Computed values

r2SCAN meta-GGA predicts that Ir Σ5 (001) twist GB (fcc) with Th (substituting for Ir 1.2 Å from the boundary plane, one solute atom per 0.74 nm²) (remark: this method missed its lab check) has a segregation energy from a substitutional site in bulk Ir (negative if bound) of -1.58 eV.
ωB97M-V//ωB97X-D3(BJ) gives the gas-phase dissociative electron attachment e⁻ + SiCl3(hfac) → SiCl3⁻ + hfac (hfac: hexafluoroacetylacetonato) (remark: not checked against measurements) a thermochemical threshold energy at 0 K of 1.27 eV.
r2SCAN meta-GGA gives magnesium-doped AlP (F-43m) with a dopant concentration of 7.6×10²⁰ atoms/cm³ (3.12% of the aluminum replaced) (periodic array of neutral dopants, at the undoped r2SCAN lattice, no spin-orbit coupling) (remark: not checked against measurements) a shift on doping of the lowest level into which the valence band edge splits of -0.404 eV, a spectral weight of the lowest level into which the valence band edge splits of 9 %, a shift on doping of the second-lowest level into which the valence band edge splits of 0.086 eV and a spectral weight of the second-lowest level into which the valence band edge splits of 90 %.
harmonic transition-state theory on r²SCAN+rVV10//rev-vdW-DF2 predicts that the reaction CH2CH(CH)O* + O* → CHCH(CH)O* + OH* on Rh(100) (remark: the same calculation in rev-vdW-DF2 missed its lab check on barriers) has a log10 of the forward rate constant in s⁻¹ (200 °C, per site at unit coverages) of 0.6, a log10 of the forward rate constant in s⁻¹ (300 °C, per site at unit coverages) of 2.7, a log10 of the forward rate constant in s⁻¹ (400 °C, per site at unit coverages) of 4.2 and a log10 of the backward rate constant in s⁻¹ (300 °C, per site at unit coverages) of 3.2.
HSE06 hybrid DFT gives the Ba_Hf–W_Hf pair in monoclinic hafnium oxide in #14 (charge -2, spin 1, about C1 symmetry, nucleus: Hf with 7 O at 1.93 to 2.48 Å, 3.53 Å from the atom with the most spin) (remark: hardly checked against measurements for such a metal; the isotropic part lacks core polarization) a principal ¹⁷⁷Hf hyperfine value (smallest in size) of 5.04 MHz, a principal ¹⁷⁷Hf hyperfine value (middle in size) of 5.87 MHz and a principal ¹⁷⁷Hf hyperfine value (largest in size) of 6.79 MHz.
DD-PBE0 on HSE06 geometries predicts that the Si_Al–Zn_Al pair in corundum (alumina) (charge +1, spin 1/2, about C1 symmetry, nucleus: O with 4 Al at 1.85 to 1.99 Å, 5.92 Å from the atom with the most spin) has an isotropic ¹⁷O hyperfine coupling a of -3.99 MHz, an axial ¹⁷O hyperfine coupling b (A∥ = a + 2b) of -3.85 MHz, a quadrupole coupling eQVzz/h of ¹⁷O of 2.31 MHz and a net spin on the atom (in its Voronoi cell) of 0.021 electrons.
HSE06 hybrid DFT gives Pt_Al in wurtzite aluminum nitride in #186 (charge 0, spin 3/2, about C3v symmetry, nucleus: N with 3 Al at 1.87 Å and 1 Pt at 2.10 Å, 2.1 Å from the atom with the most spin) an isotropic ¹⁴N hyperfine coupling a of 7.01 MHz, an axial ¹⁴N hyperfine coupling b (A∥ = a + 2b) of 2.90 MHz, a quadrupole coupling eQVzz/h of ¹⁴N of 2.51 MHz, a field-gradient asymmetry η of 0.00, a net spin on the atom (in its Voronoi cell) of 0.263 electrons and a net s spin on the atom (in its PAW sphere) of 0.010 electrons.
HSE06 on r²SCAN geometries gives the metal atom (of those within 4 Å) whose 1s level changes most at interstitial H (charge +1) in amorphous In-Ga oxide (In:Ga = 1:2) (remark: such values missed their lab check; a learned potential made the glass; some sites include a lasting rearrangement of the glass) a size of the quadrupole coupling C_Q of ⁷¹Ga (mean over 21 sites where that is Ga) of 20.3 MHz, a size of the quadrupole coupling C_Q of ⁷¹Ga (lowest of 21 sites where that is Ga) of 7.1 MHz, a size of the quadrupole coupling C_Q of ⁷¹Ga (highest of 21 sites where that is Ga) of 35.0 MHz, a scatter (1σ) of the size of the quadrupole coupling C_Q of ⁷¹Ga (over 21 sites where that is Ga) of 7.4 MHz, a size of the quadrupole coupling C_Q of ⁷¹Ga (mean over the 11 sites where it's bonded to 4 O) of 18.6 MHz and a size of the quadrupole coupling C_Q of ⁷¹Ga (mean over the 10 sites where it's bonded to 5 O) of 22.0 MHz.